ZnAlNOF6 [Pnma] by HSE06+D3 → magnetic moment 0.00 μ_B/atom